First-principles data

According to PBEsol, polar orthorhombic (Pca21) ZrO2 with La on 9.38% of the cation sites and V on 9.38% of the cation sites (relaxed lattice parameters and positions (zero stress), one Zr26La3V3O64 SQS, no configurational averaging) (remark: not checked against measurements; the polar phase is strongly distorted) has a mean electronic dielectric constant of 5.67.
At the LDA level, Ba-W co-doped m-HfO2 (P21/c), 3.12 cat% Ba and 3.12 cat% W (relaxed lattice parameters and positions (zero stress), one Hf30BaWO64 SQS, no configurational averaging) (remark: not checked against measurements) shows a mean electronic dielectric constant of 5.12.
At the r²SCAN+rVV10 level, polar orthorhombic (Pca21) ZrO2 with Sr on 6.25% of the cation sites and Nb on 12.5% of the cation sites (stress-free, one quasi-random Zr26Nb4Sr2O64 cell) (remark: not checked against measurements) shows a mean electronic dielectric constant of 5.15.
According to LDA, polar orthorhombic (Pca21) Hf0.5Zr0.5O2 with Ba on 3.12% of the cation sites and W on 3.12% of the cation sites (stress-free, one quasi-random Hf15Zr15BaWO64 cell) (remark: not checked against measurements) has a mean electronic dielectric constant of 5.41.
According to HSE06, Sc-P co-doped m-HfO2 (P21/c), 6.25 cat% Sc and 6.25 cat% P (relaxed lattice parameters and positions (zero stress), one Hf28Sc2P2O64 SQS, no configurational averaging) (remark: not checked against measurements) has a mean electronic dielectric constant of 4.12.
At the r²SCAN level, Ga/V co-doped tetragonal ZrO2 (P42/nmc) with 3.12% Ga and 3.12% V on the cation sites (relaxed lattice parameters and positions (zero stress), one Zr30GaVO64 SQS, no configurational averaging) (remark: not checked against measurements) shows a mean electronic dielectric constant of 5.10.
At the HSE06 level, P21/c Hf0.25Zr0.75O2 with 6.25% of the cations replaced by Mg, charge-balanced by O vacancies at 3.12% site concentration (relaxed lattice parameters and positions (zero stress), one Zr23Hf7Mg2O62 SQS, no configurational averaging) (remark: not checked against measurements) shows a mean electronic dielectric constant of 4.33.
According to PBEsol, polar orthorhombic (Pca21) ZrO2 with Tb on 18.8% of the cation sites and compensating vacancies on 4.69% of the O sites (relaxed lattice parameters and positions (zero stress), one Zr26Tb6O61 SQS, no configurational averaging) (remark: not checked against measurements; the polar phase is strongly distorted; a more distorted form of the stress-free polar phase is lower) has a mean electronic dielectric constant of 5.26.
At the PBEsol level, Y- and Cl-doped o-Hf0.5Zr0.5O2 (Pca2₁), Y on 6.25% of cation sites and Cl on 3.12% of anion sites (relaxed lattice parameters and positions (zero stress), one Hf15Zr15Y2O62Cl2 SQS, no configurational averaging) (remark: not checked against measurements) shows a mean electronic dielectric constant of 5.33.
At the r²SCAN+rVV10 level, tetragonal (P42/nmc) Hf0.5Zr0.5O2 doped with 6.25 at.% Sn (cation basis) (in-plane cell vectors of the polar phase's (111) plane scaled by -2% biaxial strain, own orientation of lowest energy, one special quasi-random Hf15Zr15Sn2O64 cell) (remark: not checked against measurements; the tetragonal cell is distorted, and is tetragonal only on average) shows a mean electronic dielectric constant of 4.77.
According to HSE06, polar orthorhombic (Pca21) ZrO2 with N on 1.56% of the anion sites and Cl on 1.56% of the anion sites (fully relaxed Zr32O62NCl supercell) (remark: not checked against measurements) has a mean electronic dielectric constant of 4.76.
According to r²SCAN+rVV10, tetragonal (P42/nmc) Hf0.5Zr0.5O2 doped with 12.5 at.% Ti (cation basis) (in-plane cell vectors of the polar phase's (111) plane scaled by -2% biaxial strain, own orientation of lowest energy, one special quasi-random Hf14Zr14Ti4O64 cell) (remark: not checked against measurements; the tetragonal cell is distorted, and is tetragonal only on average) has a mean electronic dielectric constant of 5.05.
According to r²SCAN+rVV10, La-W co-doped m-ZrO2 (P21/c), 12.5 cat% La and 6.25 cat% W (relaxed lattice parameters and positions (zero stress), one Zr26La4W2O64 SQS, no configurational averaging) (remark: not checked against measurements; the monoclinic phase is strongly distorted) has a mean electronic dielectric constant of 4.89.
According to r²SCAN, La- and H-doped o-HfO2 (Pca2₁), La on 6.25% of cation sites and H on 3.12% of anion sites (relaxed lattice parameters and positions (zero stress), one Hf30La2O62H2 SQS, no configurational averaging) (remark: not checked against measurements) has a mean electronic dielectric constant of 4.71.
At the HSE06 level, polar orthorhombic (Pca21) Hf0.5Zr0.5O2 with Sc on 9.38% of the cation sites and V on 9.38% of the cation sites (relaxed lattice parameters and positions (zero stress), one Hf13Zr13Sc3V3O64 SQS, no configurational averaging) (remark: not checked against measurements) shows a mean electronic dielectric constant of 4.67.
At the PBEsol level, Al/Ta co-doped tetragonal Hf0.5Zr0.5O2 (P42/nmc) with 6.25% Al and 6.25% Ta on the cation sites (in-plane cell vectors of the polar phase's (001) plane scaled by 0% biaxial strain, own orientation of lowest energy, one special quasi-random Hf14Zr14Al2Ta2O64 cell) (remark: not checked against measurements; the tetragonal cell is distorted, and is tetragonal only on average) shows a mean electronic dielectric constant of 5.25.
According to PBEsol, Zn/W co-doped tetragonal Hf0.5Zr0.5O2 (P42/nmc) with 6.25% Zn and 6.25% W on the cation sites (relaxed lattice parameters and positions (zero stress), one Hf14Zr14Zn2W2O64 SQS, no configurational averaging) (remark: not checked against measurements; the tetragonal cell is distorted, and is tetragonal only on average; the cell is held, and may deform if free) has a mean electronic dielectric constant of 5.37.
At the HSE06 level, polar orthorhombic (Pca21) ZrO2 with Y on 6.25% of the cation sites and Mo on 3.12% of the cation sites (relaxed lattice parameters and positions (zero stress), one Zr29Y2MoO64 SQS, no configurational averaging) (remark: not checked against measurements) shows a mean electronic dielectric constant of 4.67.
At the PBEsol level, tetragonal (P42/nmc) ZrO2 doped with Sr on 3.12% of the cation sites, with compensating vacancies on 1.56% and uncompensated vacancies on 3.12% of the O sites (relaxed lattice parameters and positions (zero stress), one Zr31SrO61 SQS, no configurational averaging) (remark: not checked against measurements; the tetragonal cell is distorted, and is tetragonal only on average; the atoms moved further after the cell was relaxed, which leaves some stress) shows a mean electronic dielectric constant of 6.04.
According to LDA, polar orthorhombic (Pca21) Hf0.25Zr0.75O2 with Mg on 3.12% of the cation sites and compensating vacancies on 1.56% of the O sites (relaxed lattice parameters and positions (zero stress), one Zr24Hf7MgO63 SQS, no configurational averaging) (remark: not checked against measurements) has a mean electronic dielectric constant of 5.33.
According to r²SCAN+rVV10, La- and F-doped o-Hf0.5Zr0.5O2 (Pca2₁), La on 12.5% of cation sites and F on 6.25% of anion sites (relaxed lattice parameters and positions (zero stress), one Hf14Zr14La4O60F4 SQS, no configurational averaging) (remark: not checked against measurements) has a mean electronic dielectric constant of 4.70.